Simulation summary

Within r2SCAN+D3(BJ), a neutral K-on-Ac antisite defect ($\mathrm{K_{Ac}}$) in Ac1 Cl4 K1 (space group P4/mmm) (relative to the pure elements, supercell of 24 atoms) is found to have a formation enthalpy of 8.92 eV.
The (110) surface of Ag3Al7 (space group C2/m) (8.7 Å film) was studied in DFT-HSE06 (remark: doubtful: it includes the strain energy of another functional's geometry), where its surface energy γ equals 0.84 J/m^2.
Cu substituting for Ni ($\mathrm{Cu_{Ni}}$) in B1 Ni1 Rh2 Y1 (space group P2/m) (sublattice concentration 1/6) was studied in DFT-r2SCAN (remark: doubtful: it includes the strain energy of another functional's geometry), where its substitution energy E$_{sub}$ equals 0.77 eV.
Ba1 O3 Ta1 (space group Pm-3m) was studied in v2-sregTM, where its density of electronic states g(E) within roughly 0.4 eV on either side of the Fermi level equals 0.239 states/eV per atom.